Computed values

PW91 run on intermetallic PdNi3 [No. 12], +2.4% [001] uniaxial strain finished: density of states within about 0.2 eV of the Fermi level = 1.665 states/eV per atom, spin polarisation near the Fermi level = -78.39 %, largest spin moment on one atom = 0.764 μB
revTPSS run on Li2IrOsO6 (lithium iridium osmium oxide) [No. 148] finished: density of states within about 0.2 eV of the Fermi level = 0.433 states/eV per atom
r2SCAN run on ReSeTe [No. 187] finished: density of states within about 0.2 eV of the Fermi level = 0.655 states/eV per atom, spin polarisation near the Fermi level = 42.89 %, largest spin moment on one atom = 0.819 μB
rev-vdW-DF2 run on Ge2SbGaTe5 [P3m1] finished: density of states within about 0.2 eV of the Fermi level = 0.284 states/eV per atom